DFT results

r2SCAN+rVV10 gives the band of the C-C stretch of CH bonded to two C and Hf (the lower in wavenumber of 2 such; one mode per cell) at the reacting site before the step O-Hf(C5H5)(NMe2)(OH)* + H2O → O-Hf(C5H5)(OH)2* + HNMe2 (earlier: HfCp(NMe2)3 binds at O-H and loses NMe2 as HNMe2, then H2O replaces the grafted group's NMe2 with OH, releasing HNMe2) on alpha-cristobalite SiO₂ (101) surface carrying 4.9 × 10¹⁴ single silanols/cm² (1.6 nm² per periodic cell) (remark: not checked against measurements) a surface-normal component of the infrared intensity per cell of 0.1 km/mol.